NiCa₄BN₄ in P4/mmm, tetragonal; DFT (r2SCAN); atomic volume: 14.6 A^3/atom
Sn₃SeS₂ in P2₁3, cubic; DFT (r2SCAN); static k value: 18.9